Calculated properties

Q: What does linear response in r²SCAN give for La12Ni6Zn (Im-3)?
A: The electron-phonon coupling constant is 1.11.

Task: estimate the HSE result for HgAg2SiSe2S2 (P1).
Answer: calculated electronic band gap 1.9 eV